r2SCAN+rVV10 run on Co3Si (P6_3/mmc), W atom occupying a Si lattice site, substitution level 1/6 finished: N(E) within ~0.4 eV of E_F = 1.040 states/eV per atom
r2SCAN meta-GGA run on Be12Nb (I4/mmm), neutral Nb-site vacancy, supercell of 52 atoms finished: N(E) within ~0.4 eV of E_F = 0.177 states/eV per atom
SCAN run on Ge15C (P1), neutral Ge-site vacancy (site 3 of 15), supercell of 32 atoms finished: N(E) within ~0.4 eV of E_F = 0.176 states/eV per atom
r2SCAN meta-GGA run on Co8Ga7Ni (I4/mmm), near pair finished: N(E) within ~0.4 eV of E_F = 0.607 states/eV per atom, spin polarization near the Fermi level = -11.07 %, total spin moment per cell = 11.89 μ_B, largest atomic spin magnetic moment = 1.141 μ_B
rMS-RPBEl run on Ca2MgPt4Al3 (P-4m2), Cd atom occupying a Mg lattice site, substitution level 1/4 finished: N(E) within ~0.4 eV of E_F = 0.423 states/eV per atom
r2SCAN meta-GGA run on hexagonal BaFeO3 finished: N(E) within ~0.4 eV of E_F = 0.233 states/eV per atom, spin polarization near the Fermi level = -90.74 %, largest atomic spin magnetic moment = 3.766 μ_B
r2SCAN+SOC run on LaYIr2P2O2 (P4mm), S atom occupying a P lattice site (site 1 of 2), substitution level 1/8 finished: N(E) within ~0.4 eV of E_F = 0.214 states/eV per atom
HSE03 run on hP16-tungsten triboride, neutral W-site vacancy (site 2 of 2), supercell of 48 atoms finished: N(E) within ~0.4 eV of E_F = 0.110 states/eV per atom